DFT (r2SCAN) gives MgTl2KF5 in Immm a Vzz(Mg) of -0.22 ×10²¹ V/m², a Mg quadrupolar asymmetry parameter ηQ of 0.43, a magnitude of e²qQ/h at the Mg site of 1.05 MHz and a maximum magnesium nuclear quadrupole resonance (NQR) frequency of 0.305 MHz.